{"formula": "ordered CdS0.5Se0.5", "sg": "I4_1/amd", "xc": "OFR2", "N(E) within ~0.2 eV of EF [states/eV per atom]": 0.153}
{"formula": "InGa4As3Sb2", "sg": "R3m", "xc": "DFT-r2SCAN", "N(E) within ~0.2 eV of EF [states/eV per atom]": 0.021}
{"formula": "SrPdNiGa5", "sg": "Imm2", "case": "(010) surface, 17.8 Å film", "xc": "HSE12s", "N(E) within ~0.2 eV of EF [states/eV per atom]": 0.334}
{"formula": "calcium iridium boride (CaIr2B2)", "sg": "Fddd", "case": "(010) surface, film thickness 9.2 Å", "xc": "DFT-r2SCAN", "N(E) within ~0.2 eV of EF [states/eV per atom]": 0.371}
{"formula": "HfZr2C3", "sg": "P-3m1", "case": "(10-10) surface, 11.4 Å film", "xc": "DFT-HSE06", "N(E) within ~0.2 eV of EF [states/eV per atom]": 0.316}
{"formula": "cadmium tin sulfide (Cd4SnS5)", "sg": "I4/mmm", "case": "(110) surface, film thickness 10.9 Å", "xc": "SOGGA", "N(E) within ~0.2 eV of EF [states/eV per atom]": 0.096}
{"formula": "chromium phosphide (CrP4)", "sg": "C2/c", "case": "(001) surface, film thickness 7.9 Å", "xc": "DFT-HSE06", "remark": "doubtful", "N(E) within ~0.2 eV of EF [states/eV per atom]": 0.131, "DOS spin polarization near EF [%]": -20.66, "largest on-site spin moment [μ_B]": 2.472}
{"formula": "Y4Ru2Ag intermetallic", "sg": "R-3m", "case": "(0001) surface, film thickness 7.7 Å", "xc": "optB88-vdW", "N(E) within ~0.2 eV of EF [states/eV per atom]": 0.575}
{"formula": "Ca2Pd2Cu intermetallic", "sg": "Immm", "case": "(100) surface, film thickness 8.5 Å", "xc": "DFT-r2SCAN", "N(E) within ~0.2 eV of EF [states/eV per atom]": 0.301}
{"formula": "RuCo2Ag intermetallic", "sg": "P3m1", "case": "(11-20) surface, film thickness 6.6 Å", "xc": "DFT-r2SCAN", "N(E) within ~0.2 eV of EF [states/eV per atom]": 0.855, "DOS spin polarization near EF [%]": -31.64, "largest on-site spin moment [μ_B]": 2.141}
{"formula": "Ta2Ni2GeSi", "sg": "Pmc2_1", "case": "(010) surface, film thickness 21.2 Å", "xc": "DFT-PBEsol", "N(E) within ~0.2 eV of EF [states/eV per atom]": 0.703}
{"formula": "AgZn4 intermetallic", "sg": "I4/m", "xc": "r2SCAN+D3(BJ)-ATM", "N(E) within ~0.2 eV of EF [states/eV per atom]": 0.260}
{"formula": "V4Cr intermetallic", "sg": "R-3m", "case": "(10-11) surface, film thickness 13.8 Å", "xc": "r2SCAN-L", "N(E) within ~0.2 eV of EF [states/eV per atom]": 1.275}
{"formula": "SrPdGa2", "sg": "R-3m", "xc": "DFT (LDA)", "N(E) within ~0.2 eV of EF [states/eV per atom]": 0.789, "mean carrier speed at the Fermi energy [10⁵ m/s]": 4.646}
{"formula": "V2Ru", "sg": "P-3m1", "case": "(0001) surface, 13.3 Å film", "xc": "r2SCAN+D3(BJ)", "N(E) within ~0.2 eV of EF [states/eV per atom]": 0.838}
{"formula": "RhZn2Ga intermetallic", "sg": "P6_3/mmc", "case": "(0001) surface, film thickness 11.9 Å", "xc": "optB88-vdW", "N(E) within ~0.2 eV of EF [states/eV per atom]": 0.488}
{"formula": "Pt4NiGa", "sg": "Cmmm", "xc": "PBEsol+SOC", "N(E) within ~0.2 eV of EF [states/eV per atom]": 0.962, "largest on-site spin moment [μ_B]": 0.224, "largest orbital moment magnitude on any atom [μ_B]": 0.011}
{"formula": "Rb2TcBr2I4", "sg": "C2/m", "case": "(110) surface, film thickness 12.3 Å", "xc": "r2SCAN+D3(BJ)", "N(E) within ~0.2 eV of EF [states/eV per atom]": 1.336}
{"formula": "Y3Ir2AgIn3 intermetallic", "sg": "P-62m", "xc": "MS0", "remark": "doubtful", "N(E) within ~0.2 eV of EF [states/eV per atom]": 0.575}
{"formula": "Sc4Au3In intermetallic", "sg": "R-3m", "case": "(11-20) surface, film thickness 4.8 Å", "xc": "DFT-PBEsol", "N(E) within ~0.2 eV of EF [states/eV per atom]": 1.082}
{"formula": "Ca2Ir2InSn3 intermetallic", "sg": "Cm", "case": "(010) surface, film thickness 6.5 Å", "xc": "DFT-r2SCAN", "remark": "doubtful", "N(E) within ~0.2 eV of EF [states/eV per atom]": 0.651}
{"formula": "niobium titanium carbide (Nb2TiC3)", "sg": "C2/m", "case": "(010) surface, film thickness 14.0 Å", "xc": "SCAN+rVV10", "N(E) within ~0.2 eV of EF [states/eV per atom]": 0.343}
{"formula": "RhZn2Al6 intermetallic", "sg": "P-62m", "case": "(10-10) surface, film thickness 12.3 Å", "xc": "r2SCAN+D3(BJ)-ATM", "N(E) within ~0.2 eV of EF [states/eV per atom]": 0.315}
{"formula": "yttrium cobalt antimonide (YCoSb2)", "sg": "P4/nmm", "case": "(101) surface, film thickness 7.8 Å", "xc": "DFT-PBEsol", "N(E) within ~0.2 eV of EF [states/eV per atom]": 0.657, "DOS spin polarization near EF [%]": 0.43, "largest on-site spin moment [μ_B]": 0.632}
{"formula": "Pt4NiCu4 intermetallic", "case": "slab cut parallel to the (001) plane, ~7 Å thick, indexed on the ordered crystal's axes, outermost Cu replaced by Ag", "xc": "LDA (VWN)", "N(E) within ~0.2 eV of EF [states/eV per atom]": 1.005}
{"formula": "NiAuSn6 intermetallic", "sg": "R-3", "case": "(10-10) surface, film thickness 3.7 Å", "xc": "DFT-HSE06", "remark": "doubtful", "N(E) within ~0.2 eV of EF [states/eV per atom]": 0.282}
{"formula": "BaMgAg intermetallic", "sg": "I4/mmm", "case": "(100) surface, film thickness 11.8 Å", "xc": "DFT (LDA)", "N(E) within ~0.2 eV of EF [states/eV per atom]": 0.715}
{"formula": "TiCrC", "sg": "R3m", "case": "(11-20) surface, 5.9 Å film", "xc": "DFT (LDA)", "N(E) within ~0.2 eV of EF [states/eV per atom]": 0.849}
{"formula": "YSi2", "case": "(110) film, about 8 Å thick", "xc": "DFT (LDA)", "N(E) within ~0.2 eV of EF [states/eV per atom]": 0.445}
{"formula": "MgGa2 intermetallic", "sg": "I4/mmm", "case": "(110) surface, film thickness 10.7 Å", "xc": "PBEsol+D3(BJ)", "N(E) within ~0.2 eV of EF [states/eV per atom]": 0.436}
{"formula": "barium strontium iron oxide (BaSr2FeO5)", "case": "slab cut parallel to the (010) plane, ~12 Å thick, indexed on the ordered crystal's axes, outermost O replaced by Se", "xc": "vdW-DF-cx", "remark": "doubtful", "N(E) within ~0.2 eV of EF [states/eV per atom]": 0.344, "DOS spin polarization near EF [%]": -56.04}
{"formula": "lutetium iron germanide (LuFe4Ge2)", "case": "slab cut parallel to the (100) plane, t ≈ 10 Å, outermost Ge atoms replaced with Si", "xc": "DFT-HSE06", "N(E) within ~0.2 eV of EF [states/eV per atom]": 0.387, "DOS spin polarization near EF [%]": -10.27, "largest on-site spin moment [μ_B]": 3.016}